- Y3CoGa3 (C2/m): DFT (r2SCAN) single-crystal elastic constant C11 125 GPa, single-crystal elastic constant C12 50.3 GPa, single-crystal elastic constant C13 39.9 GPa, single-crystal elastic constant C22 126 GPa, single-crystal elastic constant C23 44.6 GPa, single-crystal elastic constant C33 146 GPa
- La2Ru2Sn (C2/c): DFT (r2SCAN) single-crystal elastic constant C11 127 GPa, single-crystal elastic constant C12 69.7 GPa, single-crystal elastic constant C13 78.3 GPa, single-crystal elastic constant C22 107 GPa, single-crystal elastic constant C23 72.9 GPa, single-crystal elastic constant C33 135 GPa
- Ca5Mo2N7 (P-1): DFT (r2SCAN) single-crystal elastic constant C24 -2.5 GPa, single-crystal elastic constant C25 9.4 GPa, single-crystal elastic constant C26 -9.2 GPa, single-crystal elastic constant C34 10.6 GPa, single-crystal elastic constant C35 11.5 GPa, single-crystal elastic constant C36 3.9 GPa
- MnPt2Zn8 (Immm): DFT (r2SCAN) single-crystal elastic constant C44 46.3 GPa, single-crystal elastic constant C55 82.7 GPa, single-crystal elastic constant C66 5.8 GPa
- Ti4Zn5Ga (C2/m): DFT (r2SCAN) single-crystal elastic constant C44 85.6 GPa, single-crystal elastic constant C55 37.6 GPa, single-crystal elastic constant C66 83.5 GPa, single-crystal elastic constant C15 16.2 GPa, single-crystal elastic constant C25 9.9 GPa, single-crystal elastic constant C35 -28.5 GPa
- ordered NiTe1.5Se0.5 (C2/m): r²SCAN+rVV10 single-crystal elastic constant C46 9.1 GPa
- BiIn4Te2 (C2/m): r²SCAN+rVV10 single-crystal elastic constant C46 5.0 GPa
- Fe2TaTi (P4/mmm): DFT (r2SCAN) single-crystal elastic constant C11 277 GPa, single-crystal elastic constant C12 113 GPa, single-crystal elastic constant C13 99.6 GPa, single-crystal elastic constant C33 307 GPa, single-crystal elastic constant C44 84.0 GPa, single-crystal elastic constant C66 105 GPa
- AgGeO3 (Pmma): r²SCAN+rVV10 single-crystal elastic constant C44 30.0 GPa, single-crystal elastic constant C55 28.9 GPa, single-crystal elastic constant C66 76.5 GPa
- CuGaLaO5Sr (Cc): DFT (r2SCAN) single-crystal elastic constant C11 194 GPa, single-crystal elastic constant C12 97.1 GPa, single-crystal elastic constant C13 89.6 GPa, single-crystal elastic constant C22 175 GPa, single-crystal elastic constant C23 75.7 GPa, single-crystal elastic constant C33 191 GPa
- Al5MgY6 (Cmmm): DFT (r2SCAN) single-crystal elastic constant C11 141 GPa, single-crystal elastic constant C12 -0.9 GPa, single-crystal elastic constant C13 51.1 GPa, single-crystal elastic constant C22 137 GPa, single-crystal elastic constant C23 51.0 GPa, single-crystal elastic constant C33 85.4 GPa
- SrRh2P2 (P3221): DFT (r2SCAN) single-crystal elastic constant C11 184 GPa, single-crystal elastic constant C12 99.4 GPa, single-crystal elastic constant C13 83.1 GPa, single-crystal elastic constant C33 215 GPa, single-crystal elastic constant C44 68.1 GPa, single-crystal elastic constant C14 7.0 GPa